First-principles data

Task: estimate the DFT (PBEsol) result for the band of the antisymmetric Ru-C stretch of CH bonded to two C and Ru (mixed with the skeletal bend at CH bonded to two C and Ru; 2 modes per cell) at the reacting site after the step RuCp2 → C10H9Ru* + H* (RuCp2 dissociates at a C-H bond of a ring) on adsorbate-free Ru(0001) (1.0 nm² cell) (remark: not checked against measurements; the product may have lower forms).
Answer: surface-normal component of the infrared intensity per cell 9.3 km/mol

Q: What does PBE0-D3(BJ)//ωB97X-D3(BJ) give for the gas-phase protolysis AlH(CH3)(OH) + H2O → AlH(OH)2 + CH4?
A: The enthalpy of reaction at 298 K is -133.1 kJ/mol.

Q: What does DD-PBE0 on HSE06 geometries give for strontium substituting for hafnium adjacent to an oxygen vacancy (SrHf–VO) in HfZrO₄ (Pc, no. 7) (polar orthorhombic phase, Hf and Zr in alternate (001) planes, charge +1, spin 1/2, on the O site with 2 Hf and 1 Zr at a mean 2.11 Å, about C1 symmetry, nucleus: Zr with 7 O at 2.06 to 2.29 Å, 2.09 Å from the atom with the most spin) (remark: this charge is never the stable one; the isotropic part lacks core polarization)?
A: The anisotropic component (A∥ − A_iso)/2 of the ⁹¹Zr hyperfine tensor is 0.49 MHz.

Q: What does DFT (PBEsol) give for P migration along the Σ5 (210)[001] symmetric tilt grain boundary in fcc Ir (remark: the same calculation in r2SCAN missed its lab check)?
A: The E_seg relative to the most stable bulk Ir site (negative = bound) is -2.10 eV.

Task: estimate the rev-vdW-DF2 result for an ordered monolayer of the carboxylic acid C7H5F9O2 (R-COOH → RCOO* + ½ H2, R = 1H,1H,2H,2H-perfluorohexyl) on bare W(110) substrate (3.54 molecules per nm², 1 per cell) (remark: a carboxylate has bent over, and binds through its carbon too).
Answer: number of gauche defects in the tails 0 per cell, mean number of adsorbate–substrate bonds 6 per molecule, average O–W bond length (molecule–surface) 2.17 angstrom and average C–W bond length (molecule–surface) 2.48 angstrom

Q: What does RPBE give for LuAlSi (Cmcm, no. 63) (remark: not checked against measurements)?
A: The ballistic conductance per unit area across the (111) plane is 0.452 ×10¹⁵ S/m² and the orientation-averaged ballistic conductance per unit area is 0.400 ×10¹⁵ S/m².

Q: What does HSE06+D3(BJ) give for an S vacancy plus H close to the interface between amorphous SiO₂ and a MoS₂ monolayer (1.5 Å into the monolayer MoS2 from interface 1) (remark: one site in one model; a broken-symmetry spin state; not checked against measurements)?
A: The energy gain on capture of a free H atom (positive if bound) without change of the charge state -1 is 2.87 eV and the binding energy (positive if bound) relative to a free H atom, Fermi level at the CBM of monolayer MoS₂ is 2.87 eV.

Task: estimate the HSE06 hybrid DFT result for Y on Zr's site next to Y on Zr's site in monoclinic ZrO2 (P21/c) (charge -1, spin 1/2, about C1 symmetry, nucleus: O with 2 Zr at 2.02 to 2.05 Å and 1 Y at 2.28 Å, 2.81 Å from the atom with the most spin) (remark: this charge is never the stable one).
Answer: isotropic ¹⁷O hyperfine constant A_iso -2.32 MHz, ¹⁷O anisotropic hfi parameter (A∥ − a)/2 -3.57 MHz, ¹⁷O NQCC 1.09 MHz, asymmetry parameter of the electric-field-gradient (EFG) tensor 0.31, Voronoi atomic spin population ρ 0.018 electrons and l = 1 component of the spin population in the atom's PAW sphere 0.017 electrons

Task: estimate the rev-vdW-DF2//r2SCAN+rVV10 result for the etch step *TiCl + *O + HF(g) + H2O(g) → *TiCl-F + *O-H + H2O(g) (HF splitting its H-F bond over TiCl and O, with H2O as the proton's relay) on chlorinated rutile TiO2(110), with 2.6 terminal Cl and 2.6 bridging Cl per nm² (1.15 nm² cell) (remark: not checked against measurements; includes the strain of a crowded layer; other bonds change too; sensitive to the slab's thickness).
Answer: reaction energy from the separated reactants to the separated products -1.10 eV

Task: estimate the rev-vdW-DF2 result for the reaction Hf(MeCp)2* → Hf(MeCp)* + (MeCp)* on Si-terminated HfSi(210) (axes b < c < a).
Answer: d_TS(Hf-C), breaking bond 3.28 angstrom, rigid-slab imaginary frequency at the first-order saddle point, given as a positive number 39 cm⁻¹, net adsorbate charge at the transition state from Bader analysis 0.09 e and E_ZPE(TS) − E_ZPE(IS) 0.02 eV

Task: estimate the r2SCAN+rVV10 result for polar orthorhombic (Pca21) Hf0.5Zr0.5O2 with N on 3.12% of the anion sites and compensating vacancies on 1.56% of the O sites ((111) film at 0% biaxial strain, one quasi-random Hf16Zr16O61N2 cell, uniform polarization reversal with the polar and spacer layers swapping roles).
Answer: average displacement of the anions with respect to the cations 0.550 angstrom and path-averaged effective charge of an anion -1.99 e

Q: What does DFT (PBEsol) give for a single B adatom on Al(111) (remark: not checked against measurements; the adatom is metastable, as it's lower once it enters or rearranges the surface)?
A: The energy of adsorption from the free atom (negative for stable adsorption) is -5.059 eV.